Computed values

Calculations on Cu2HgSiSeTe3 [No. 8] (-1.2% axial strain in the [100] direction) with GGA-PBEsol yield a mean atomic volume of 25.8 Å³ per atom.